Computed values

Ca4GeI4 (C2/m); r2SCAN+rVV10; mass per unit volume: 3.93 g/cc; signed distance to the hull of all other phases (positive above): -24 meV per atom; cohesive energy Ec: 3.59 eV per atom
Ni8GaAl (P63/mmc); r2SCAN meta-GGA; mass per unit volume: 8.60 g/cc; signed distance to the hull of all other phases (positive above): 32 meV per atom; cohesive energy Ec: 4.61 eV per atom; electronic density of states at the Fermi level N(EF): 0.98 per eV per atom
Ag2AuIn3O6 (C2/m); r2SCAN+rVV10; mass per unit volume: 8.10 g/cc; signed distance to the hull of all other phases (positive above): 8 meV per atom; cohesive energy Ec: 4.19 eV per atom
ZrO2 (C2/m); r2SCAN meta-GGA; mass per unit volume: 4.59 g/cc; signed distance to the hull of all other phases (positive above): 91 meV per atom; cohesive energy Ec: 7.44 eV per atom [measured: ZrO2 (monoclinic, P21/c): density 5.73 g/cm³ (free from Hf), cohesive energy 7.562 eV per atom (0 K)]
RbKHfO2(O2) (C2/c); r2SCAN meta-GGA; mass per unit volume: 5.06 g/cc; signed distance to the hull of all other phases (positive above): 50 meV per atom; cohesive energy Ec: 5.09 eV per atom
Zn2SbI (I-42d); r2SCAN+rVV10; mass per unit volume: 5.19 g/cc; signed distance to the hull of all other phases (positive above): 40 meV per atom; cohesive energy Ec: 2.14 eV per atom
Hf2MnCd2 (I4/mmm); r2SCAN meta-GGA; mass per unit volume: 10.68 g/cc; signed distance to the hull of all other phases (positive above): 56 meV per atom; cohesive energy Ec: 3.68 eV per atom; electronic density of states at the Fermi level N(EF): 0.54 per eV per atom
CoNiSn3 (Pnma); r2SCAN meta-GGA; mass per unit volume: 8.52 g/cc; signed distance to the hull of all other phases (positive above): 63 meV per atom; cohesive energy Ec: 3.82 eV per atom; electronic density of states at the Fermi level N(EF): 0.42 per eV per atom
Ti2Os3Si (Cmmm); DFT (PBEsol); mass per unit volume: 14.00 g/cc; signed distance to the hull of all other phases (positive above): 19 meV per atom; electronic density of states at the Fermi level N(EF): 0.12 per eV per atom
Ir2Pt3 (R-3m); r2SCAN meta-GGA; mass per unit volume: 21.67 g/cc; signed distance to the hull of all other phases (positive above): 15 meV per atom; cohesive energy Ec: 6.24 eV per atom; electronic density of states at the Fermi level N(EF): 1.23 per eV per atom
LiAlSi2As4 (Pc); r2SCAN meta-GGA; mass per unit volume: 3.72 g/cc; cohesive energy Ec: 3.61 eV per atom
Ni2AlSi (P21); r2SCAN meta-GGA; mass per unit volume: 6.25 g/cc; signed distance to the hull of all other phases (positive above): 12 meV per atom; cohesive energy Ec: 4.96 eV per atom; electronic density of states at the Fermi level N(EF): 0.36 per eV per atom
Na2YRu4P4 (I4/mmm); r2SCAN meta-GGA; mass per unit volume: 5.95 g/cc; signed distance to the hull of all other phases (positive above): 25 meV per atom; cohesive energy Ec: 4.96 eV per atom; electronic density of states at the Fermi level N(EF): 0.43 per eV per atom
KAsTeO6 (Imma); r2SCAN meta-GGA; mass per unit volume: 4.82 g/cc; cohesive energy Ec: 3.93 eV per atom
Tl3CrSe3 (P21/m); r2SCAN+rVV10; mass per unit volume: 8.07 g/cc; signed distance to the hull of all other phases (positive above): 18 meV per atom; cohesive energy Ec: 3.28 eV per atom
Cs2PtCd (P-3m1); DFT (PBEsol); mass per unit volume: 6.00 g/cc; signed distance to the hull of all other phases (positive above): 101 meV per atom; electronic density of states at the Fermi level N(EF): 0.33 per eV per atom